DFT results

Calculations on MgPtIn (#216) with r²SCAN yield a density of 8.79 g/cm³, an energy above competing phases of 13 meV/atom, a cohesive energy of 3.94 eV/atom and a states at Fermi level of 0.43 per eV per atom.
Calculations on Pb7MgZr8O24 (#1) with B3LYP yield a static dielectric constant of 60.7.
With r²SCAN, we obtain for the O interstitial (O_i) in HfTi4N4 (#87) (remark: with one N atom pushed out of its site) a volume that one added O atom takes up of 1.1 Å³.
With r²SCAN, we obtain for MgBeSi2P4(100) (#82) a surface energy of 0.96 J/m2.
With r²SCAN, we obtain for Ni3In2O8 (#12) a density of 6.37 g/cm³, an energy above competing phases of 40 meV/atom and a cohesive energy of 4.50 eV/atom.
Calculations on Sr4V4O11 (R-3m) with r²SCAN yield a formation energy of -2.95 eV/atom.
With r²SCAN, we obtain for GaSn2Bi (#122) an elongation of the equilibrium shape of 1, a flatness of the equilibrium shape of 1.041, a mean surface energy of the equilibrium shape of 0.48 J/m², a formation energy of a 5 nm particle of 0.169 eV per atom and a sphericity of the equilibrium shape of 0.92.
Calculations on iridium with r2SCAN+rVV10 yield a density of 22.67 g/cm³, a cohesive energy of 7.60 eV/atom and a states at Fermi level of 0.859 per eV per atom. Measurements on it find a density of 22.55 g/cm³ (299 K, X-ray) and a cohesive energy of 6.93 eV per atom.
With r²SCAN, we obtain for titanium carbosilicide (#194) a surface energy of the lowest termination of the easiest face of 2.07 J/m² and a work function of the lowest termination of the easiest face of 4.01 eV.
With r2SCAN+rVV10, we obtain for ThMo2Ge2C(001) (#127) a work function of 3.07 eV.
With the study of a defect in HSE06 (in r2SCAN's lattice), we obtain for Cr incorporated on the In sublattice (Cr_In) in InSbSe3 (#62) a defect's donor level by HSE06, below the conduction-band bottom of 1.64 eV and a defect's deepest level by HSE06, from the nearer band edge of 0.08 eV.
With r2SCAN+rVV10, we obtain for SnH3CPO3 (P21/c) a density of 3.19 g/cm³, an energy above competing phases of -8 meV/atom and a cohesive energy of 4.58 eV/atom.
Calculations on magnesium germanium diphosphide(110) (#122) with the study of adsorption in HSE06 (starting from r2SCAN's structures) yield an adsorption energy of O by HSE06 of -0.14 eV, an adsorption energy of S by HSE06 of -0.50 eV and an adsorption energy of O less that of S by HSE06 of 0.36 eV.
Calculations on pyroxene-type BiGaO3 with r2SCAN+rVV10 yield a formation energy of -1.74 eV/atom.
With r²SCAN, we obtain for Ni2Ta9S6 (#189) a volume of 17.8 Å³/atom.
Calculations on IrGa3(100) (#136) with r²SCAN yield a surface energy of 0.97 J/m2.